MnRh2Ga intermetallic (space group Fm-3m), Ni_Mn center, dopant: Ni, 12.5%
functional: r2SCAN
cell length a: 6.009 Å
average distance from the impurity site to the 8 nearest atoms: 2.568 Å
per-atom volume change ΔV/V0: -0.611 %

InPd7Sb2As2 (space group C2/m), Ga_As center, 1/8 substitution
functional: MACE-MPA-0 (machine-learned potential)
ΔE_sub: 0.17 eV

Ti2TaW2Mo4 intermetallic (space group C2/m), (001) facet, thickness t = 20.1 Å
functional: r2SCAN
average nearest-neighbor distance ⟨dNN⟩: 2.678 Å
geometric slab thickness excluding atomic radii: 17.93 Å
minimum atomic pair distance r_min: 2.599 Å

titanium molybdenum niobium carbide (TiMo2NbC4) (space group P-1), V_C^{0} center (next to 3 Mo, 2 Nb and 1 Ti), 32-site supercell
functional: r2SCAN
density of electronic states g(E) within roughly 0.4 eV on either side of the Fermi level: 0.305 states/eV per atom

Li2TiN2 (space group P-3m1), (11-20) surface, 6.1 Å film
functional: LDA
calculated minimum vertical band gap: 1.687 eV

YBi5Sc2O12 (space group P1)
functional: r2SCAN
density ρ: 7.523 g/cm³
average nearest-neighbor distance ⟨dNN⟩: 2.139 Å
cell length a: 6.727 Å
lattice parameter b: 6.826 Å
c-axis length: 6.873 Å
average bond length from Y to its 6 closest atoms: 2.304 Å

Mg2SiO4 (dimagnesium silicate) (space group Cmc2_1), H_O center (site 1 of 4), 1/24 substitution
functional: r2SCAN
total magnetic moment per cell: 1 μ_B
highest spin magnetic moment among all atomic sites: 0.087 μ_B

Ta5Mo (space group C2/m), Sc substituting for Ta (site 3 of 3), 1 in 20
functional: r2SCAN
density of electronic states g(E) within roughly 0.4 eV on either side of the Fermi level: 1.036 states/eV per atom

HfTiS2Se2 (space group C2/m), sheet, 1 layer
functional: r2SCAN+D3(BJ)
ionisation energy: 5.85 eV

strontium tantalum titanium oxide (Sr3Ta2TiO9) (space group P-3m1), N_O center (next to 2 Ta), dopant: N, 3.7%
functional: r2SCAN
density of electronic states g(E) within roughly 0.4 eV on either side of the Fermi level: 0.217 states/eV per atom

V3SiC (space group Pnma)
functional: r2SCAN
density of electronic states g(E) within roughly 0.4 eV on either side of the Fermi level: 0.586 states/eV per atom

niobium vanadium telluride (NbV3Te8) (space group R-3m), free-standing 2D crystal, 2-layer
functional: rVV10
total magnetic moment per atom: 0.33 μB per atom

hafnium molybdenum silicide (HfMoSi4) (space group P4/mmm)
functional: PET-MAD-S 1.6 (machine-learned potential)
modulus of rigidity (Hill average): 111.3 GPa
Young's modulus (Voigt–Reuss–Hill average): 268.7 GPa
C11: 247.7 GPa
C12: 124.0 GPa
C13: 80.75 GPa
C33: 309.1 GPa

BaSr8Ca4, (100) film, about 7 Å thick (on the ordered crystal's own axes)
functional: BLYP
work function Φ: 0.88 eV

calcium copper arsenide (CaCu2As2) (space group P-3m1), (11-20) facet, thickness t = 4.0 Å
functional: r2SCAN
density of electronic states g(E) within roughly 0.2 eV on either side of the Fermi level: 0.582 states/eV per atom

MnFe4Pt3Ni2 (space group C2/m), Co substituting for Ni, 1 in 6
functional: r2SCAN
remark: doubtful: the cells may differ in a second way, such as a distortion that only some of them made, so their differences needn't come from the stated change
ΔE_sub: 0.05 eV

rhombohedral Sb2Te3 (space group R-3m), Be substituting for Sb, 1 in 14
functional: r2SCAN+D3(BJ)
ΔE_sub: 0.38 eV

NaGeP (space group P6_3mc)
functional: r2SCAN+rVV10
volume: 21.3 Å^3/atom

yttrium nickel gallium silicide (Y2Ni4Ga3Si) (space group P-4m2), V_Ga^{0} center (5-fold site), 30-site supercell
functional: SOGGA
density of electronic states g(E) within roughly 0.4 eV on either side of the Fermi level: 0.666 states/eV per atom

PtPd2In intermetallic (space group P4/mmm), Au_Pd center, dopant: Au, 6.25%
functional: r2SCAN
cell length a: 4.031 Å
c-axis length: 3.987 Å
average distance from the impurity site to the 12 nearest atoms: 2.857 Å
per-atom volume change ΔV/V0: 0.511 %

hafnium telluride (Hf5Te4) (space group I4/m), (110) facet, thickness t = 15.0 Å
functional: HSE06
calculated Eg: 0.00 eV

Ta2Mo3 intermetallic (space group P4/mmm), (110) facet, thickness t = 6.7 Å
functional: LDA
work function Φ: 4.59 eV

Cu6Zn intermetallic (space group R-3), Li_Zn center, 1/4 substitution
functional: r2SCAN+SOC
remark: doubtful: it includes the strain energy of another functional's geometry
ΔE_sub: 0.23 eV

IrCo3Sb4P4 (space group P1)
functional: HSE06
ΔH_mix relative to IrSbP (P21/c) and CoSbP (P21/c): 16.78 meV per atom

lithium strontium antimonide (LiSrSb) (space group P4/nmm)
functional: r2SCAN
modulus of rigidity (Hill average): 25.86 GPa
Young's modulus (Voigt–Reuss–Hill average): 62.42 GPa
C11: 77.35 GPa
C12: 13.72 GPa
C13: 23.48 GPa
C33: 47.82 GPa

NiBa2B2O6 (space group C2/m), (100) facet, thickness t = 12.3 Å
functional: PBEsol
ionisation energy: 3.26 eV

Nb3Ni5Sb5 (space group C2), (100) surface, 4.6 Å film
functional: r2SCAN
surface energy per unit area: 1.61 J/m²

In8Al intermetallic (space group I4/mmm), (100) facet, thickness t = 15.2 Å
functional: HISS
work function Φ: 4.08 eV

AuAsO4 (space group I-4), (100) facet, thickness t = 6.0 Å
functional: PBEsol+D3(BJ)
EA: 6.09 eV

magnesium yttrium scandium selenide (MgY3Sc3Se8) (space group R-3m), Sc_Se^{0} center (5-fold site), 30-site supercell
functional: HSEsol
density of electronic states g(E) within roughly 0.4 eV on either side of the Fermi level: 0.362 states/eV per atom

titanium vanadium carbide (TiVC2), slab model of the (11-20) surface, ~7 Å thick, indexed on the ordered crystal's axes
functional: HSE06
remark: doubtful
work function Φ: 3.99 eV

Ba5InGa2 intermetallic (space group I4/mcm), Ar_i^{0} center, 32-site supercell
functional: HSE06
density of electronic states g(E) within roughly 0.4 eV on either side of the Fermi level: 0.782 states/eV per atom